DFT results

[DFT-PBEsol] CdAs(010) surface (Pbca), 3.9 Å film: mean distance to the nearest neighbour = 2.563 Å, distance between the film's outermost nuclei = 2.029 Å, shortest distance between two atoms = 2.539 Å
[r2SCAN+rVV10] TaNbW2Se6S2 (Pm) (remark: doubtful: it includes the strain energy of another functional's geometry): energy of mixing from TaNbW2Se8 and TaNbW2S8 in the Pmm2 structure = 0.939 meV/atom
[PBE+D3(BJ)] InGa2P3 (P3m1): calculated smallest direct gap = 1.172 eV
[DFT-PBEsol] ZrFe6SiGe5 (P-6m2): calculated band gap = 0.00 eV
[optB88-vdW] ZrTi3Si4 (Pm), Ag_Ti center (site 2 of 3), 1 in 12 (remark: doubtful: it includes the strain energy of another functional's geometry): substitution energy = 3.14 eV
[MACE-MPA-0 (machine-learned potential)] Sc3InGa2N6 (C2/m): formation energy = -0.88 eV/atom
[SevenNet-l3i5+D3(BJ) (machine-learned potential)] t-ZrO2(100) surface, 7.2 Å film: surface energy = 1.29 J/m2 [lab value: ZrO2 (tetragonal, P42/nmc): mean surface energy 0.9 J/m² (nanostructure, surface enthalpy, nanocrystalline samples, area from XRD crystallite size, oxide melt solution calorimetry)]
[DFT-r2SCAN] PtNiAl2 (Pmn21): density of states within about 0.4 eV of the Fermi level = 0.343 states/eV per atom